Within r2SCAN+rVV10, H2 adsorbed on AlN(0001) with 0.75 ML NH2 and 0.25 ML NH3 on the surface Al atoms, after the reaction N-H* + MoOCl4 → N-MoOCl3* + HCl (slab cell with a surface area of 1.00 nm²) (remark: the polar slab has an unscreened field; the precursor's own reaction is doubtful; the reference surface relaxed to a lower form) is found to have a shortest adsorbate–surface H–Cl distance (H of the adsorbate, Cl of the surface) of 3.00 Å and an adsorbate net charge from Bader analysis of 0.00 e.